First-principles data

DD-PBE0 on HSE06 geometries gives the N_O–Hᵢ complex in theta-Al₂O₃ (charge -1, spin 1/2, on the O site with 3 Al at a mean 1.83 Å, about Cs symmetry, nucleus: Al with 6 O at 1.82 to 2.01 Å, 4.1 Å from the atom with the most spin, mean of 2 alike) (remark: this charge is never the stable one) a quadrupole coupling constant C_Q(²⁷Al) of -4.20 MHz and an integrated spin magnetization in the atom's Voronoi volume of 0.006 electrons.
PBEsol on HSE06 geometries predicts that Mo_Al in wurtzite AlN (space group No. 186) (charge -1, spin 2, about C1 symmetry, nucleus: Al with 4 N at 1.86 to 1.91 Å, 3.13 Å from the atom with the most spin) (remark: the sign means little, as η is near 1) has a quadrupole coupling constant C_Q(²⁷Al) of -3.29 MHz.